Crystal & Space group & Method & Calculated band gap [eV] \\
\hline
Ta$_{4}$BaO$_{11}$ & P6$_{3}$22, hexagonal & r²SCANh & 4.82 \\